DFT results

Pb4SnSSe4 in I4/m
functional: PBEsol
formation energy per atom: -0.5 eV atom⁻¹

MgVN2 in R-3m
functional: r²SCAN
formation energy per atom: -1.2 eV atom⁻¹

SmNa3Br6 in R-3, No. 148
functional: MS-B86bl
remark: doubtful: it includes the strain energy of another functional's geometry
formation energy per atom: -1.7 eV atom⁻¹

Fe7Mn in I4/mmm, No. 139
functional: r²SCAN
remark: doubtful
formation energy per atom: 0.1 eV atom⁻¹

Mg6SiCTe2 in Fm-3m, No. 225
functional: revTPSS
formation energy per atom: -0.3 eV atom⁻¹

Hg8S6TeSe in Pm, No. 6
functional: AM05
remark: doubtful: it includes the strain energy of another functional's geometry
formation energy per atom: -0.1 eV atom⁻¹

Ag2Y8CdMg5 in I4/mmm, No. 139
functional: PET-MAD-S 1.6 (machine-learned potential)
formation energy per atom: -0.2 eV atom⁻¹

Mg6Zn2SeS5Te2 in Fmm2
functional: SevenNet-0 (machine-learned potential)
formation energy per atom: -1.1 eV atom⁻¹

BaSi2 in C2/m, No. 12
functional: PET-MAD-S 1.6 (machine-learned potential)
formation energy per atom: -0.4 eV atom⁻¹
experimental value: BaSi2 (Pnma): formation enthalpy = -36.6 kcal/mol (298 K)

TiLu2O5 in Cmcm, No. 63
functional: PBEsol
formation energy per atom: -3.4 eV atom⁻¹

Nb3TaZn2N8 in R-3m, No. 166
functional: MACE-MPA-0 (machine-learned potential)
formation energy per atom: -0.7 eV atom⁻¹

GaCuTi4N2 in P-6m2, No. 187
functional: PBEsol
formation energy per atom: -1.2 eV atom⁻¹

BiNi2SbAs2 in P21, No. 4
functional: MS-PBEl
remark: doubtful: it includes the strain energy of another functional's geometry
formation energy per atom: -0.2 eV atom⁻¹

Sc2MgGeO6 in R3, No. 146
functional: HSE06
formation energy per atom: -2.9 eV atom⁻¹

W5TaAs6 in Amm2, No. 38
functional: vdW-DF-C09
remark: doubtful: it includes the strain energy of another functional's geometry
formation energy per atom: 0.1 eV atom⁻¹

SrIn2N2 in P63/mmc
functional: PET-MAD-S 1.6+D3(BJ) (machine-learned potential)
formation energy per atom: -0.5 eV atom⁻¹